Formula; Symmetry; Case; Method; Remark; Result
montebrasite (LiHAlPO₅); -; Si_Al (site 1 of 2), 1-in-4 replacement; LDA; -; "total magnetic moment per cell 0.917 μB; largest on-site spin moment 0.326 μB"
PtPdAuBi; No. 216; neutral v_Bi, 32-atom host supercell; HSE12; doubtful; DOS near E_F (about ±0.4 eV) 0.304 states/eV per atom